Within r2SCAN meta-GGA, Mg1 O6 Sn1 Te1 (#163) (at 600 K) is found to have a lattice thermal conductivity κL in the a direction of 5.2 W/(m·K), a κ_lat (b axis) of 5.2 W/(m·K) and a lattice thermal conductivity along [001] of 2.3 W/(m·K).
Within r2SCAN meta-GGA, Na2Ba2B10O17(OH)2 (C2) (at 300 K) is found to have a lattice heat conductivity of 2.3 W/(m·K), a lattice thermal conductivity without isotope scattering of 2.3 W/(m·K), a κL at 100 nm grain size of 1.8 W/(m·K), a thermal diffusivity due to phonons of 1.0 mm²/s, a volumetric specific heat at constant volume of 2.19 MJ/(m³ K) and a heat-capacity-weighted anharmonic linewidth (% of frequency) of 2.6.
Within r2SCAN+rVV10, orthorhombic PdS2 (Pbca) (at 600 K) is found to have a lattice thermal conductivity κL in the a direction of 13 W/(m·K), a κ_lat (b axis) of 15 W/(m·K) and a lattice thermal conductivity along [001] of 1.4 W/(m·K).
Within r2SCAN+U, Cu1 F6 Ni1 (#148) (at 600 K) is found to have a lattice heat conductivity of 5.6 W/(m·K), a lattice thermal conductivity without isotope scattering of 5.6 W/(m·K), a κL at 100 nm grain size of 4.8 W/(m·K), a thermal diffusivity due to phonons of 1.6 mm²/s, a volumetric specific heat at constant volume of 3.50 MJ/(m³ K) and a heat-capacity-weighted anharmonic linewidth (% of frequency) of 4.4.
scheelite-type HfGeO4 (at 600 K) was studied in r2SCAN meta-GGA, where its lattice heat conductivity equals 6.2 W/(m·K), its lattice thermal conductivity without isotope scattering equals 6.3 W/(m·K), its κL at 100 nm grain size equals 4.6 W/(m·K), its thermal diffusivity due to phonons equals 1.7 mm²/s, its volumetric specific heat at constant volume equals 3.63 MJ/(m³ K) and its heat-capacity-weighted anharmonic linewidth (% of frequency) equals 2.4.
antipolar orthorhombic ZrO2 (at 600 K) was studied in r2SCAN meta-GGA, where its lattice heat conductivity equals 4.6 W/(m·K), its lattice thermal conductivity without isotope scattering equals 4.7 W/(m·K), its κL at 100 nm grain size equals 4.1 W/(m·K), its thermal diffusivity due to phonons equals 1.4 mm²/s, its volumetric specific heat at constant volume equals 3.24 MJ/(m³ K) and its heat-capacity-weighted anharmonic linewidth (% of frequency) equals 3.9.
wurtz-stannite Ag2CdSiS4 (at 300 K) was studied in r2SCAN meta-GGA, where its lattice thermal conductivity κL in the a direction equals 0.86 W/(m·K), its κ_lat (b axis) equals 0.63 W/(m·K) and its lattice thermal conductivity along [001] equals 0.72 W/(m·K).
vacancy-ordered double perovskite Cs2ZrCl6 (at 300 K) was studied in r2SCAN+rVV10, where its lattice heat conductivity equals 0.61 W/(m·K), its lattice thermal conductivity without isotope scattering equals 0.62 W/(m·K), its κL at 100 nm grain size equals 0.52 W/(m·K), its thermal diffusivity due to phonons equals 0.47 mm²/s, its volumetric specific heat at constant volume equals 1.29 MJ/(m³ K) and its heat-capacity-weighted anharmonic linewidth (% of frequency) equals 6.0.